formula, case, functional, remark, total electron-impact ionization cross section at 50 eV [Å²], total electron-impact ionization cross section at 70 eV [Å²], total electron-impact ionization cross section at 100 eV [Å²], total electron-impact ionization cross section at 200 eV [Å²], total electron-impact ionization cross section at 500 eV [Å²], total electron-impact ionization cross section at 1000 eV [Å²]
gaseous Co(MeCp)(CO)2, name: dicarbonyl(methylcyclopentadienyl)cobalt, binary-encounter-Bethe (BEB) theory on G0W0 levels//ωB97X-D3(BJ), not checked against measurements, 22.0, 24.1, 24.2, 20.4, 12.7, 7.93
gaseous InMeBr, name: bromo(methyl)indium, binary-encounter-Bethe (BEB) theory on G0W0 levels//ωB97X-D3(BJ), not checked against measurements, 12.1, 12.4, 11.8, 9.20, 5.42, 3.31
gaseous Sn(tBu)(NMe2)2, name: (tert-butyl)bis(dimethylamido)tin, binary-encounter-Bethe (BEB) theory on G0W0 levels//ωB97X-D3(BJ), not checked against measurements, 33.3, 34.6, 33.2, 25.8, 14.9, 8.95
gaseous ZrCp(OH), name: (cyclopentadienyl)(hydroxo)zirconium, binary-encounter-Bethe (BEB) theory on G0W0 levels//ωB97X-D3(BJ), not checked against measurements, 20.0, 20.6, 19.8, 15.5, 9.02, 5.45
gaseous PhNMe2, "name: N,N-dimethylaniline", binary-encounter-Bethe (BEB) theory on G0W0 levels//ωB97X-D3(BJ), not checked against measurements, 21.8, 22.9, 22.2, 17.4, 10.2, 6.14
gaseous YH(tBu)2, name: bis(tert-butyl)hydridoyttrium, binary-encounter-Bethe (BEB) theory on Hartree-Fock orbitals with an ωB97M-V threshold, not checked against measurements, 25.8, 27.0, 26.1, 20.4, 11.8, 7.13
gaseous V(NH2)3, name: triamidovanadium, binary-encounter-Bethe (BEB) theory on G0W0 levels//ωB97X-D3(BJ), not checked against measurements, 12.7, 13.5, 13.3, 10.8, 6.51, 3.99
gaseous NbMe, name: methylniobium, binary-encounter-Bethe (BEB) theory on G0W0 levels//ωB97X-D3(BJ), not checked against measurements, 11.3, 11.2, 10.5, 7.89, 4.47, 2.67
gaseous AlMe(O2CH), name: (formato)(methyl)aluminium, binary-encounter-Bethe (BEB) theory on G0W0 levels//ωB97X-D3(BJ), not checked against measurements, 10.5, 11.2, 10.9, 8.80, 5.24, 3.19
gaseous W(NtBu), name: (tert-butylimido)tungsten, binary-encounter-Bethe (BEB) theory on G0W0 levels//ωB97X-D3(BJ), not checked against measurements, 20.6, 21.2, 20.1, 15.6, 9.01, 5.43
gaseous PMe2(NiPr2), name: (diisopropylamino)dimethylphosphine, binary-encounter-Bethe (BEB) theory on Hartree-Fock orbitals with an ωB97M-V threshold, not checked against measurements, 25.9, 27.5, 26.6, 21.0, 12.2, 7.37
gaseous CaF, name: calcium monofluoride, binary-encounter-Bethe (BEB) theory on G0W0 levels//ωB97X-D3(BJ), not checked against measurements, 5.48, 5.32, 4.91, 3.76, 2.20, 1.34
gaseous ZrCp2, name: bis(cyclopentadienyl)zirconium, binary-encounter-Bethe (BEB) theory on G0W0 levels//ωB97X-D3(BJ), not checked against measurements, 31.1, 31.9, 30.4, 23.5, 13.5, 8.13
gaseous W(CO)4(PH3), name: tetracarbonyl(phosphine)tungsten, binary-encounter-Bethe (BEB) theory on G0W0 levels//ωB97X-D3(BJ), not checked against measurements, 22.4, 23.8, 23.4, 19.0, 11.4, 6.97
gaseous IrCp(thf), name: (cyclopentadienyl)(tetrahydrofuran)iridium, binary-encounter-Bethe (BEB) theory on G0W0 levels//ωB97X-D3(BJ), not checked against measurements; a ground state's spin is unsure, 35.2, 36.4, 34.9, 27.4, 15.9, 9.63
gaseous Ti(OEt)2, name: diethoxotitanium, binary-encounter-Bethe (BEB) theory on G0W0 levels//ωB97X-D3(BJ), not checked against measurements, 18.8, 20.1, 19.8, 16.0, 9.59, 5.86
gaseous Ru(MeCp), name: (methylcyclopentadienyl)ruthenium, binary-encounter-Bethe (BEB) theory on G0W0 levels//ωB97X-D3(BJ), not checked against measurements, 24.2, 24.9, 23.8, 18.6, 10.9, 6.55
gaseous SnMe3(NEt2), name: (diethylamido)trimethyltin, binary-encounter-Bethe (BEB) theory on G0W0 levels//ωB97X-D3(BJ), not checked against measurements, 27.6, 28.8, 27.6, 21.4, 12.3, 7.41
gaseous La(NH2)(NMe2)2, name: amidobis(dimethylamido)lanthanum, binary-encounter-Bethe (BEB) theory on G0W0 levels//ωB97X-D3(BJ), not checked against measurements, 26.6, 27.8, 26.8, 20.9, 12.1, 7.32
gaseous MoCp(allyl)(CO), name: (allyl)(carbonyl)(cyclopentadienyl)molybdenum, binary-encounter-Bethe (BEB) theory on G0W0 levels//ωB97X-D3(BJ), not checked against measurements; a ground state's spin is unsure, 29.4, 30.7, 29.6, 23.3, 13.7, 8.27
gaseous LaCl, name: lanthanum monochloride, binary-encounter-Bethe (BEB) theory on G0W0 levels//ωB97X-D3(BJ), not checked against measurements; a ground state's spin is unsure; spin-contaminated, 11.8, 11.4, 10.3, 7.48, 4.11, 2.43